First-principles data

PBEsol gives orthorhombic AgNa2AsS4 (No. 31) an average volume per atom of 24.4 Å3/atom.
rSCAN gives NiAlSn (F-43m) (remark: doubtful: it includes the strain energy of another functional's geometry) a formation energy of -0.35 eV per atom.